a-HfO₂ with an OH site density of 6.7 sites/nm², tetrakis(dimethylamido)hafnium adsorbed on a full inhibitor layer of (dimethylamino)dimethyl(3,3,3-trifluoropropyl)silane (bound by SiMe2(C2H4CF3)(NMe2) + H* → SiC5H10F3* + C2H7N; 1.7 per nm²), less one molecule per cell,, 1.19 nm² cell / transition-state theory on optB88-vdW//r2SCAN+rVV10 (remark: not checked against measurements; one patch of a glass that a learned potential made; with estimated vibrations) / Arrhenius activation energy of molecular desorption at 250 °C: 1.46 eV / log10 k_des (k_des in s⁻¹) for desorption of the intact molecule at 150 °C: 1.7 / log10 k_des (k_des in s⁻¹) for desorption of the intact molecule at 250 °C: 5.0 / log10 k_des (k_des in s⁻¹) for desorption of the intact molecule at 350 °C: 7.3
amorphous SiO2 with 4.1 Si-CH3 per nm², (1-ethyl-1,4-cyclohexadiene)(ethylbenzene)ruthenium adsorbed, 1.45 nm² cell / transition-state theory on r2SCAN+rVV10 (remark: not checked against measurements; one patch of a glass that a learned potential made; the slab may have a lower form) / Arrhenius activation energy of molecular desorption at 250 °C: 0.61 eV / base-10 logarithm of the Arrhenius A factor for non-dissociative desorption in s⁻¹ at 250 °C: 18.3 / log10 k_des (k_des in s⁻¹) for desorption of the intact molecule at 150 °C: 11.0 / log10 k_des (k_des in s⁻¹) for desorption of the intact molecule at 250 °C: 12.4
Ru(0001) (clean surface), dimethylbis(methylcyclopentadienyl)hafnium adsorbed on a full inhibitor layer of aniline (bound by aniline → C6H6N* + ½ H2; 1.9 per nm²), 1.57 nm² cell / transition-state theory on optB88-vdW//r2SCAN+rVV10 (remark: not checked against measurements; with estimated vibrations) / Arrhenius activation energy of molecular desorption at 250 °C: 1.01 eV / log10 k_des (k_des in s⁻¹) for desorption of the intact molecule at 150 °C: 6.4 / log10 k_des (k_des in s⁻¹) for desorption of the intact molecule at 250 °C: 8.7 / log10 k_des (k_des in s⁻¹) for desorption of the intact molecule at 350 °C: 10.2
pristine (100) surface of TiN, Mo(CO)6 adsorbed on a full inhibitor layer of 2,2,6,6-tetramethyl-3,5-heptanedione (enol) (bound by Hthd → C11H19O2* + ½ H2; 1.7 per nm²), 1.78 nm² cell / transition-state theory on optB88-vdW//r2SCAN+rVV10 (remark: not checked against measurements; its electronic state is in doubt; with estimated vibrations) / Arrhenius activation energy of molecular desorption at 250 °C: 0.53 eV / log10 k_des (k_des in s⁻¹) for desorption of the intact molecule at 150 °C: 10.0 / log10 k_des (k_des in s⁻¹) for desorption of the intact molecule at 250 °C: 11.3 / log10 k_des (k_des in s⁻¹) for desorption of the intact molecule at 350 °C: 12.1
W(110) (clean surface), triethylaluminium adsorbed on a full inhibitor layer of aniline (bound by aniline → C6H6N* + ½ H2; 2.7 per nm²), less one molecule per cell,, 1.48 nm² cell / transition-state theory on rev-vdW-DF2//r2SCAN+rVV10 (remark: not checked against measurements; with estimated vibrations) / Arrhenius activation energy of molecular desorption at 250 °C: 1.75 eV / log10 k_des (k_des in s⁻¹) for desorption of the intact molecule at 150 °C: -0.4 / log10 k_des (k_des in s⁻¹) for desorption of the intact molecule at 250 °C: 3.6 / log10 k_des (k_des in s⁻¹) for desorption of the intact molecule at 350 °C: 6.3